According to DD-RSH-CAM, S at the F position (SF) in α-AlF3 (R-3c) has a nearest-neighbor S-F distance (charge state +3) of 1.57 Å and a S displacement from the ideal lattice site, charge state +3 of 1.46 Å.